Computed values

1. reaction WCl$_6$(g) + 2 NH$_3$(g) → W(s) + N$_2$(g) + 6 HCl(g): RPBE//rev-vdW-DF2 (remark: this method missed its lab check, putting depositions too far uphill) reaction energy (electronic) 2.36 eV, reaction free energy ΔG(T = 200 °C, p$_i$ = 1 bar for each gas) -0.92 eV, reaction free energy ΔG(T = 300 °C, p$_i$ = 1 bar for each gas) -1.47 eV, reaction free energy ΔG(T = 400 °C, p$_i$ = 1 bar for each gas) -2.03 eV